Computed values

MACE-MPA-0 (machine-learned potential) predicts that Pb3SSeTe (P3m1) has an incompressibility of 43 GPa.